Computed values

| Crystal | Space group | Theory | Result |
|---|---|---|---|
| Ca3Zr2O7 | I4/mmm | r2SCAN | formation energy -3.36 eV per atom |
| Mg2InSbO6 | R3 | r2SCAN | lattice thermal conductivity along a at 300 K by the Boltzmann equation in r2SCAN 11.20 W/(m K); lattice thermal conductivity along b at 300 K by the Boltzmann equation in r2SCAN 11.20 W/(m K); lattice thermal conductivity along c at 300 K by the Boltzmann equation in r2SCAN 12.32 W/(m K); free path beyond which half of the heat is carried at 300 K by the Boltzmann equation in r2SCAN 79.1 nm; mean lattice thermal conductivity with one isotope of each element at 300 K by the Boltzmann equation in r2SCAN 11.64 W/(m K); share of the heat-carrying phonons' scattering that is by four-phonon collisions at 300 K by the Boltzmann equation in r2SCAN 3.0 % |
| Na$_3$Nb$_{12}$O$_{31}$ | Pm | r2SCAN | largest atomic moment 0.18 μB; magnetisation 0.00 T; lead of parallel spins over the best other order -76 meV per magnetic atom |
| IOF$_3$ | P2$_1$2$_1$2$_1$ | HSE06+D3 | scattering efficiency of the strongest Raman line above 50 cm⁻¹ in HSE06 276.1 10⁻⁹ per cm and steradian; scattering efficiency of all the Raman lines above 50 cm⁻¹, longitudinal ones aside, in HSE06 1329.8 10⁻⁹ per cm and steradian; share of the strongest Raman line in the spectrum's area, in HSE06 21 %; highest vibration at Γ, without the longitudinal shift, in HSE06 880 cm⁻¹ |